Calculated properties

formula; space group; case; theory; lowest energy to swap two atoms with a machine-learned force field (MLFF-optimized cells, not reoptimized by DFT) [eV]; MLIP energy of the most stable alternative ordering relative to the crystal (smallest cells, or any cell if clearly below the crystal, relaxed with the MLIP but not DFT) [meV per atom]
trigonal Ga₄Al₂O₉; P3̄c1, No. 165; pair: Al Ga; a learned potential; 0.00; -2
hexagonal TmCuAl; P6̄2m, No. 189; pair: Al Cu; a learned potential; 0.69; 72
orthorhombic KVMoO₆; Pnma, No. 62; pair: Mo V; a learned potential; 0.07; 7
orthorhombic Y₂TlTe; Cmcm, No. 63; pair: Te Tl; a learned potential; 0.83; 118
μ-Nb6Co7; R-3m; -; a learned potential; 0.04; 74
cubic Sc₃AsTe₃; I4₁32, No. 214; pair: As Te; a learned potential; 0.94; 30
rhombohedral Ta₂VC₂; R3̄m, No. 166; pair: Ta V; a learned potential; -0.02; -34
tetragonal AgAlSnSe₄; I4̄, No. 82; pair: Al Sn; a learned potential; 0.24; 2
hexagonal Zr₅GeSb₃; P6₃/mcm, No. 193; pair: Ge Sb; a learned potential; 1.02; 58
tetragonal Ag₂BeGeSe₄; I4̄, No. 82; pair: Be Ge; a learned potential; 1.08; 18